Computed values

Compound  Symmetry  Method  Maximum atom-resolved spin moment [μ_B]
YNi4Ga8  I4/mmm, #139  DFT (PBE)  0.000